Calculated properties

fluorinated monoclinic HfO₂(-111) with a surface F density of 18.3 × 10¹⁴ cm⁻², surface Hf atom (bonded to 3 F and 4 O; 2.7 Å below the surface's top heavy atom; one of 3 alike) | HSE06 ΔSCF on r2SCAN+rVV10 geometries (remark: its lab check passed, but had no case like this; the surface is metastable, as it has a lower form; its calibration, in a metal, may not carry over; less sure for a transition metal in a compound) | Hf 4f7/2 BE (vs. E_vac, one-point calibration to experiment) 24.72 eV